First-principles data

GeNa4O6Si (Cm), 2 + 2 superlattice by LDA => cell volume per atom 12.8 Å³/atom
CaFe2O4Sr (P4/mmm), 1 + 1 superlattice by GGA-PBEsol => cell volume per atom 12.1 Å³/atom